Crystal; Space group; Method; Result; observed
NiHPO4·3H2O; No. 1; r2SCAN+U+rVV10; density ρ 2.65 g/cm3; -
Na2Mn3F12; No. 146; r2SCAN+U; density ρ 3.23 g/cm3; -
LuScBr3Cl3; No. 146; DFT-PBE; "density ρ 3.33 g/cm3; energy above the lowest-energy combination of other phases 5 meV atom⁻¹; energy of cohesion 4.10 eV atom⁻¹"; -
LuMg2Rh; No. 63; DFT-r2SCAN; "density ρ 6.58 g/cm3; energy above the lowest-energy combination of other phases 45 meV atom⁻¹; energy of cohesion 3.76 eV atom⁻¹; D(E_F) 0.53 per eV per atom"; -
Ti2GeH; No. 140; DFT-r2SCAN; "density ρ 5.63 g/cm3; energy above the lowest-energy combination of other phases -22 meV atom⁻¹; energy of cohesion 4.59 eV atom⁻¹; D(E_F) 0.45 per eV per atom"; -
BaAl2S4; No. 82; r2SCAN+rVV10; "density ρ 2.92 g/cm3; energy above the lowest-energy combination of other phases 72 meV atom⁻¹; energy of cohesion 4.81 eV atom⁻¹"; -
La2MnAlO6; C2/m; r2SCAN+U; "density ρ 6.52 g/cm3; energy above the lowest-energy combination of other phases 28 meV atom⁻¹"; -
Cs2NiO2; No. 166; DFT-r2SCAN; "density ρ 3.69 g/cm3; energy above the lowest-energy combination of other phases 42 meV atom⁻¹; energy of cohesion 3.60 eV atom⁻¹"; -
Zr3Os; No. 23; DFT-r2SCAN; "density ρ 9.26 g/cm3; energy above the lowest-energy combination of other phases 16 meV atom⁻¹; energy of cohesion 6.59 eV atom⁻¹; D(E_F) 1.17 per eV per atom"; -
Hf2PS2; No. 194; r2SCAN+rVV10; "density ρ 7.26 g/cm3; energy of cohesion 6.23 eV atom⁻¹; D(E_F) 0.359 per eV per atom"; -
Ta5Si2B; No. 69; DFT-PBE; "density ρ 13.35 g/cm3; energy above the lowest-energy combination of other phases 22 meV atom⁻¹; energy of cohesion 7.63 eV atom⁻¹; D(E_F) 0.21 per eV per atom"; -
CoAuO2; No. 166; r2SCAN+rVV10; "density ρ 11.03 g/cm3; energy above the lowest-energy combination of other phases -67 meV atom⁻¹; energy of cohesion 4.59 eV atom⁻¹"; -
LiCuRh2Te4; No. 164; DFT-r2SCAN; "density ρ 7.74 g/cm3; energy above the lowest-energy combination of other phases 74 meV atom⁻¹; energy of cohesion 3.64 eV atom⁻¹; D(E_F) 0.36 per eV per atom"; -
HfFeB3; No. 63; DFT-r2SCAN; "density ρ 9.49 g/cm3; energy above the lowest-energy combination of other phases 103 meV atom⁻¹; energy of cohesion 6.57 eV atom⁻¹; D(E_F) 0.19 per eV per atom"; -
YZnGe; No. 189; DFT-PBE; "density ρ 6.20 g/cm3; energy of cohesion 3.59 eV atom⁻¹; D(E_F) 0.64 per eV per atom"; -
SnSbAsTe; No. 160; rev-vdW-DF2; "density ρ 6.31 g/cm3; energy above the lowest-energy combination of other phases 28 meV atom⁻¹; D(E_F) 0.10 per eV per atom"; -
Ac3NiAs6; No. 11; DFT-r2SCAN; "density ρ 7.76 g/cm3; energy above the lowest-energy combination of other phases 143 meV atom⁻¹; energy of cohesion 4.26 eV atom⁻¹; D(E_F) 0.45 per eV per atom"; -
KLaSiS4; No. 4; r2SCAN+rVV10; "density ρ 3.12 g/cm3; energy above the lowest-energy combination of other phases -41 meV atom⁻¹; energy of cohesion 4.89 eV atom⁻¹"; KLaSiS4 (monoclinic): density = 3.127 g/cm³ (single crystal, from X-ray cell)
Cs3AuGe4; No. 59; r2SCAN+rVV10; "density ρ 5.18 g/cm3; energy above the lowest-energy combination of other phases -48 meV atom⁻¹; energy of cohesion 3.14 eV atom⁻¹"; -
K4Ag6Se5; No. 38; DFT-PBE; "density ρ 3.14 g/cm3; energy above the lowest-energy combination of other phases 46 meV atom⁻¹; energy of cohesion 2.67 eV atom⁻¹"; -
RbCr2F7; No. 26; r2SCAN+U; density ρ 3.88 g/cm3; -
Co2TiSi; Fm-3m; DFT-PBE; "density ρ 6.77 g/cm3; energy above the lowest-energy combination of other phases -11 meV atom⁻¹; energy of cohesion 5.64 eV atom⁻¹; D(E_F) 0.25 per eV per atom"; -
TaRhSn; No. 186; DFT-r2SCAN; "density ρ 12.14 g/cm3; energy above the lowest-energy combination of other phases 224 meV atom⁻¹; energy of cohesion 5.85 eV atom⁻¹; D(E_F) 0.21 per eV per atom"; -
Pd2In; No. 62; DFT-r2SCAN; "density ρ 10.98 g/cm3; energy above the lowest-energy combination of other phases -10 meV atom⁻¹; energy of cohesion 4.10 eV atom⁻¹; D(E_F) 0.40 per eV per atom"; -